First-principles data

crystal & space group & system & theory & remark & result \\
\hline
intermetallic Ni5Sn & Cmmm, No. 65 & biaxial ε_∥ = +1%, (001) plane & PET-OMat-S (machine-learned potential) & - & energy relative to the unstrained cell 1.438 meV/atom; mean in-plane stress, positive in tension 1.856 GPa \\
Ni3Ag3Sn2 & P4mm & -3.6% biaxial strain in the (001) plane & r²SCAN & doubtful & energy relative to the unstrained cell 3.362 meV/atom \\
intermetallic Ti5In4 & I4/mmm, No. 139 & sheared by +2.25% between the [100] and [001] axes & PET-OMat-S (machine-learned potential) & - & energy relative to the unstrained cell -0.287 meV/atom; shear stress 1.248 GPa \\
isoferroplatinum (FePt3) & - & [111] axis strained uniaxially by +1.6% & MACE-MPA-0 (machine-learned potential) & not the ground state & energy relative to the unstrained cell 3.588 meV/atom; uniaxial stress, positive in tension 4.750 GPa \\
intermetallic Nb4W2Mo3 & P-3m1, No. 164 & (0001)-plane biaxial strain: +1%, cell clamped out of plane & PET-OMat-S (machine-learned potential) & - & energy relative to the unstrained cell 4.977 meV/atom; mean in-plane stress, positive in tension 4.615 GPa \\
FeCo3N & Pm-3m & +1.2% uniaxial strain along [110] & PET-OMat-S (machine-learned potential) & - & energy relative to the unstrained cell 0.792 meV/atom; uniaxial stress, positive in tension 2.135 GPa \\
hexagonal FeGe & P6/mmm & +3% uniaxial strain along [0001] & MACE-MPA-0 (machine-learned potential) & - & energy relative to the unstrained cell 8.872 meV/atom; uniaxial stress, positive in tension 6.401 GPa \\
Lu4CO3 & Cmmm, No. 65 & biaxial ε_∥ = -3%, (001) plane & r²SCAN & doubtful & energy relative to the unstrained cell 29.61 meV/atom \\
ordered Hf0.5Zr0.5Ni4As2 & Cmmm, No. 65 & biaxial ε_∥ = -1%, (100) plane & MACE-MPA-0 (machine-learned potential) & - & energy relative to the unstrained cell 2.240 meV/atom; mean in-plane stress, positive in tension -2.701 GPa \\
BaAg2SiSe2Te2 & Fmm2, No. 42 & [001] axis strained uniaxially by +1% & r²SCAN & - & energy relative to the unstrained cell 0.186 meV/atom; uniaxial stress, positive in tension 0.230 GPa \\
cubic CdSe & F-43m, No. 216 & biaxial ε_∥ = +0.8%, (110) plane & PET-OMAD-S (machine-learned potential) & - & energy relative to the unstrained cell 0.887 meV/atom; mean in-plane stress, positive in tension 0.617 GPa \\
lanthanum gold aluminum germanide La2Au3Al4Ge & P-4m2, No. 115 & -3% strain along the [100] axis, no transverse cell relaxation & PET-OMat-S (machine-learned potential) & - & energy relative to the unstrained cell 8.828 meV/atom; uniaxial stress, positive in tension -4.585 GPa \\